| Crystal | Symmetry | Case | Functional | Remark | Result |
|---|---|---|---|---|---|
| HfO2 | Pca21 | Ti on Hf's site next to Zr on Hf's site, charge +1, spin 1/2, about C1 symmetry, nucleus: Hf with 7 O at 2.03 to 2.26 Å, 2.26 Å from the atom with the most spin | DD-PBE0 on HSE06 geometries | a lower, rearranged state exists; the electron may be partly the host's own | net spin within the atom's Voronoi cell -0.005 electrons |
| single Hf atom on freestanding 1H-WSe2 monolayer with two adjacent Se column vacancies (four Se atoms missing) | - | - | rev-vdW-DF2 on r2SCAN+rVV10 geometries | not checked against measurements; leaving the opening costs more | out-of-plane migration barrier through the layer from the landing site 1.63 eV |
| diffusion of the pair of substitutional Mg and a vacancy on Si sites in bulk MnP-type NiSi | - | - | RPBE | not checked against measurements | migration energy 1.23 eV |
| rhombohedral YOF | R-3m | Bi on Y's site, with the pure elements as reservoirs | rev-vdW-DF2 with HSE06 band edges | not checked against measurements | defect formation energy E^f for a mid-gap Fermi level 6.53 eV; preferred defect charge q with the electron chemical potential at mid-gap 0.00 e |
| wurtzite AlN | P63mc | Zn-for-Al substitution (Zn_Al), charge +1, spin 1, about Cs symmetry, nucleus: Al with 4 N at 1.87 to 1.91 Å, 1.91 Å from the atom with the most spin, mean of 3 alike | HSE06 | the isotropic part lacks core polarization | smallest-magnitude principal component of A(²⁷Al) -10.4 MHz; intermediate-magnitude principal component of A(²⁷Al) -12.1 MHz; principal ²⁷Al hyperfine coupling of largest magnitude -12.2 MHz |
| initially bare amorphous InGaZnO4, then modified (added HCl: 0.9 per nm²) | - | recoil ejection of Cl from the surface, kick along the outward normal to the Cl atom, which has 2 Cl-Zn bonds to the surface and is outermost, 1.16 nm² cell at 0 K, one trajectory after a recoil of 4.865 eV | r2SCAN molecular dynamics | the fragment may still share charge with the slab where its flight was stopped; a learned potential made the glass | largest force drawing Cl back toward the surface 2.11 eV/Å; Cl height change z − z0 at the peak restoring force 0.73 Å; polar ejection angle θ as the Cl clears the surface 6 °; tangential kinetic energy of the chlorine atom as it breaks free of the surface 0.01 eV; slab kinetic energy as the Cl atom clears the surface 0.28 eV; displacement of the most displaced slab atom as the chlorine atom clears the surface 0.32 Å |
| the aqueous cleavage of the Si-Si bond of SiH2F-SiH3 (a cluster model of silicon) by acid hydrolysis with H3O⁺ | - | 3 further explicit waters, etchant at 1 mol/L, associative path | PBE0-D3(BJ)/SMD//B3LYP-D4 | this method missed its lab check; no saddle was found, so a constrained structure stands in for it; probably too high, as the hydronium must stay beside the bond | Gibbs free energy of the first transition state (Si-O bond formation) relative to the separated reactants at 25 °C 54.5 kJ mol⁻¹ |
| Ta(CH3OH)(CH3O)4(NH) adsorbed on N-terminated ε-TaN(10-11) | - | - | rev-vdW-DF2 | some starts fell apart, so it may be short-lived | shortest Ta-Ta bond length at the adsorbate/surface interface 3.04 Å; shortest O–Ta bond length between adsorbate and surface 2.13 Å; shortest N–Ta bond length between adsorbate and surface 2.07 Å; longest intra-adsorbate Ta-O bond length 2.30 Å; longest intra-adsorbate C-O bond length 1.44 Å; d(Ta–N) in the adsorbate 2.01 Å |